* Nb2MoWSe8 (Pm): rev-vdW-DF2 cell volume per atom 21.0 Å^3/atom
* BaAuCu2 (#166): r2SCAN bulk modulus 60 GPa
* HfFe4Pt (#216), spins up-up-down-down: PBEsol net magnetic moment μ 0.00 μB/atom
* ScRh4Ga3 (#47): r2SCAN E_form -0.86 eV/atom